At the DFT-HSE06 level, AuCuRb2Cl2Br4 (space group I4/mmm) shows a volume of 31.9 Å³ per atom.
According to DFT-HSE06, the (101) facet of iridium(IV) oxide (space group P42/mnm) (film 7.7 angstroms in thickness) (remark: doubtful: it includes the strain energy of another functional's geometry) has a surface energy of 1.96 J/m².
According to DFT-HSE06, PtSnTiS6 (space group Cm) (remark: doubtful: it includes the strain energy of another functional's geometry) has an energy of formation of -0.75 eV per atom.
At the DFT-r2SCAN level, As substituting for Bi (site 2 of 2) in MgFeBi2O6 (space group R3) (1 in 8) shows a mean distance from the doped site to its 6 nearest neighbours of 1.901 Å and a change in volume per atom of -1.297 %.